First-principles data

Formula	Space group	System	Functional	Remark	Result
Zn6S5Se	P31m, #157	neutral sulfur vacancy (site 2 of 2), 36-atom host supercell	r2SCAN	-	mean radial displacement of the defect's first coordination shell (positive outward) -0.230 angstrom; maximum displacement of a host atom from its unrelaxed position 0.611 angstrom
Pt2Ni3Al5	P2/m, #10	-	PET-OMAD-S (machine-learned potential)	-	cell volume per atom 12.8 A^3/atom
Sc4Zn	I4/mmm, #139	lithium-on-zinc substitution, 1 out of 5	HSE06	-	electronic density of states near the Fermi level (within about 0.4 eV) 1.028 states/eV per atom
FeCoPd2P2	P-4m2	-	PBEsol	-	electronic density of states near the Fermi level (within about 0.4 eV) 0.628 states/eV per atom
Sn4S3Se3Te2	Pm, #6	neutral tin-on-tellurium antisite defect (site 2 of 2), 24-atom host supercell	HSE06+D3(BJ)	-	electronic density of states near the Fermi level (within about 0.4 eV) 0.176 states/eV per atom
Sr2ZrTiO6	I4/m, #87	(100) facet, 8.4 Å slab	HSE06	-	IP 7.01 eV
SrReF6	Fm-3m, #225	(001) facet, 13.0 Å slab	LDA	-	net magnetization 0.38 μB/atom
Hf3TiCrN4	Cm, #8	-	SevenNet-l3i5 (machine-learned potential)	-	bulk modulus B 187 GPa
NiCl2	P63mc, #186	free-standing 2D crystal, layer number N = 1	r2SCAN+rVV10+SOC	doubtful	me* 1.40 m0
Cr4GeC2As	P-6m2, #187	(11-20) facet, 4.4 Å slab	PBEsol+DMFT	-	maximum PM-phase persistent d-shell moment 1.083 μB; largest instantaneous d-shell magnetic moment 2.215 μB; quasiparticle mass renormalization 1.907
Cd2Hg3ZnSe6	P3m1, #156	neutral mercury vacancy (site 2 of 3), 36-atom host supercell	r2SCAN	doubtful: the moment doesn't fit the electron count, so bands are partly filled on this k-mesh	calculated widest DOS gap near the Fermi level EF 0.252 eV; calculated energy gap between occupied and unoccupied states 0.000 eV
chalcopyrite CuInTe2	-	lead-on-indium substitution, 1 out of 8	optB86b-vdW	doubtful: it includes the strain energy of another functional's geometry	substitution energy E_sub 0.70 eV
YMn2B2	I4/mmm, #139	aluminum-on-boron substitution, 1 out of 10	PBEsol	-	substitution energy E_sub 1.67 eV
BeSnSb2	I-42d, #122	-	r2SCAN	-	lattice parameter a 6.078 angstrom; lattice parameter c 12.20 angstrom; theoretical density 5.471 g/cm3; mean nearest-neighbor separation 2.558 angstrom; shortest interatomic distance 2.468 angstrom
alpha-Ti3AlC2	-	sulfur-on-carbon substitution, 1 out of 16	HSE06	-	substitution energy E_sub 0.27 eV
GaSBr	Pmn21	sheet, 1 layer	SCAN	-	conduction band minimum below the vacuum level 4.11 eV